According to r2SCAN+rVV10, the reaction [C8H17S]* + Hf(NMe2)4 → NMe2* + [C8H17S]Hf(NMe2)3 (Hf(NMe2)4 = tetrakis(dimethylamido)hafnium) at a full inhibitor layer of 1-octanethiol (bound by OctSH → C8H17S* + ½ H2; 6.1 per nm²), less one molecule per cell, on bare W(110) (1.48 nm² cell) (remark: not checked against measurements; an inhibitor lifts off the surface, over an unknown barrier; from a constrained structure, not a true saddle) has a transition-state energy (relative to the separated reactants) of 5.67 eV and an activation barrier (from the adsorbed state) of 6.24 eV.